compound & space group & system & lab value & theory & result \\
\hline
krypton & Fm-3m & P = 3 GPa & Kr (solid, Fm-3m) at ambient pressure: electron mass = 0.5 m_e (from Wannier series of methyl iodide impurity, impurity absorption spectra) & DFT-LDA & average electron effective mass 0.38 m_0 \\
orthorhombic Mg2Cd3SeSTe3 & #20 & - & - & GW (G0W0 from r2SCAN) & calculated minimum direct band gap 2.305 eV \\
CoRh3Bi4P4 & P1 & - & - & PBEsol+DMFT & largest persistent d-electron local moment in the paramagnet 0.057 Bohr magnetons; largest instantaneous d-shell magnetic moment 1.378 Bohr magnetons; mass enhancement m*/m 1.070 \\
BaTeCl6 & C2 & - & - & DFT (r2SCAN) & enthalpy of formation -1.5 eV/atom \\